Simulation summary

Compound	Symmetry	Case	Theory	Remark	Result
W2Ru4IrPt	Amm2	-	PBEsol	-	energy of formation -0.25 eV/atom
BaAg₂AlSe₄(010)	I222	slab thickness = 10.7 Å	r2SCAN+SOC	doubtful: it includes the strain energy of another functional's geometry	surface energy 0.37 J/m2